Computed values

r2SCAN+rVV10 predicts that RP Ca2HfO4 (stress-free, space group Pbca, the ideal Ruddlesden-Popper cell's axes a ≤ b) (remark: not checked against measurements) has a mean bridging-anion bond angle between neighbouring octahedra of 147.7 ° and a largest deviation of α, β or γ from 90° of 1.3 °.
ωB97M-V//ωB97X-D3(BJ) gives gaseous Ru(C6H6)(C4H6) (name: (benzene)(butadiene)ruthenium) a proportion of Ru 4d character in the vertically ionised molecular orbital of 51 %, a proportion of C 2p character in the vertically ionised molecular orbital of 41 %, a proportion of H 1s character in the vertically ionised molecular orbital of 4 % and an RMS radius of the orbital vacated by vertical ionization of 1.8 angstrom.
rev-vdW-DF2 gives the surface reaction CHC(C)OH_ads → CHC(C)O_ads + H_ads on single-crystal Ir(211) (remark: not checked against measurements) a ΔrE for separately adsorbed species of -0.06 eV.
HSE06 at r2SCAN's lattice predicts that the (Vac_Si + P_Si) complex in alpha-quartz SiO2 (space group P3221, #154) (charge -3, C1 symmetry, local vibrational mode: the highest of 2 found about its light atoms, mainly a stretch of O-P) (remark: its lab check passed, but had no case like this; further local modes may be missing) has a harmonic wavenumber of 1365 cm⁻¹.
B3LYP-D4/C-PCM gives the first transition state in the aqueous oxidation of the Si-Si bond of Si(OH)3-SiH3 (a cluster model of silicon) by HO2⁻ (3 further explicit waters, etchant at 1 mol/L, multistep oxidation; at this point: Si-O forms) a distance between the central Si and the leaving Si of 2.339 angstrom, an imaginary-mode frequency νi (magnitude) of 74 cm⁻¹, a d(Si–O) of the forming bond of 2.236 angstrom and an angle between the incoming and leaving groups at the reaction center of 79 °.
r²SCAN gives Co on the Cu site at the (112)[1-10] symmetric tilt grain boundary in θ-CuAl2 (most stable solute configuration, Γ = 1/0.83 atoms/nm²) a smallest Co-Al spacing around the Co solute of 2.38 angstrom, a smallest Co-Cu spacing around the Co solute of 2.53 angstrom and a cobalt solute atomic volume from Voronoi analysis of 11.6 Å3.
HISS predicts that an O vacancy with added 2 F near the interface of amorphous HfO2 on amorphous InGa3Zn2O8 (1.4 Å into the amorphous InGa3Zn2O8 from interface 1) (remark: one site in one model; shallow levels aren't counted) has a thermodynamically stable charge state for all Fermi levels in the gap of amorphous InGa3Zn2O8 of 0.00 e.
transition-state theory on ωB97M-V//r2SCAN+rVV10 predicts that the reaction Ru(tmm)(CO)3 → Ru(tmm)(CO)2* + CO (Ru(tmm)(CO)3 = tricarbonyl(trimethylenemethane)ruthenium) at a full inhibitor layer of (dimethylamino)trimethylsilane (bound by SiMe3(NMe2) + H* → SiC3H9* + C2H7N; 3.0 per nm²), less one molecule per cell, on hydroxylated m-ZrO2(-111) surface (4.5 bridging OH/nm²) (at a gas pressure of 10 Pa, in a 1.33 nm² simulation cell) (remark: not checked against measurements; an unconfirmed saddle; with estimated vibrations) has a log10 of the net rate per site in s⁻¹ at 150 °C, ignoring competing reactions of -11.4, a log10 of the net rate per site in s⁻¹ at 250 °C, ignoring competing reactions of -9.4 and a log10 of the net rate per site in s⁻¹ at 350 °C, ignoring competing reactions of -8.0.
r²SCAN gives a Ga atom (bonded to 4 O at 1.81 to 1.86 Å) in a-InGaZnO4 (pristine, quenched model 8) (remark: such values missed their lab check; a learned potential made the glass; the sign means little, as η is near 1) a ⁷¹Ga quadrupole coupling constant (C_Q) of 14.3 MHz and a quadrupole asymmetry parameter η of 1.
HSE06 predicts that a C vacancy near the interface of SiO2 on the polar faces of 4H-SiC (0.6 Å into the 4H-SiC from interface 2, the C face, (000-1), of 4H-SiC against SiO2, at a site bonded to 4 Si) (remark: one site in one model; the defect moves or rebonds away from this site; this method missed its lab check; includes rebonding) has a fixed-geometry +1 → 0 level above the valence-band edge of 4H-SiC of 3.38 eV, a lattice relaxation energy following the vertical +1 → 0 transition of 1.47 eV, a fixed-geometry 0 → +1 level above the valence-band edge of 4H-SiC of 0.47 eV, a lattice relaxation energy following the vertical 0 → +1 transition of 1.45 eV and a ΔQ between the relaxed geometries of charge states +1 and 0 of 16.3 amu^½ Å.
scalar-relativistic r2SCAN predicts that a neutral F atom interacting with a neutral Cr atom in vacuum (lowest state found, V(r)/(Z_1Z_2e²/4πε_0r)) (remark: not checked against measurements) has a screening function χ at an internuclear separation of 0.9 Å of 0.0139, a screening function χ at an internuclear separation of 1 Å of 0.00929, a screening function χ at an internuclear separation of 1.1 Å of 0.00570, a screening function χ at an internuclear separation of 1.2 Å of 0.00283, a screening function χ at an internuclear separation of 1.3 Å of 0.000732 and a screening function χ at an internuclear separation of 1.4 Å of -0.000733.
r2SCAN+rVV10//rev-vdW-DF2 gives CH3C(CH3)NH adsorbed on the Co/Si termination of CoSi(100) (remark: the same calculation in rev-vdW-DF2 missed its lab check; the slab's lower magnetic state isn't used) an adsorption energy (negative values indicate binding) of -1.96 eV and an E_form (ref. CH4(g), NH3(g), H2(g)) of 1.56 eV.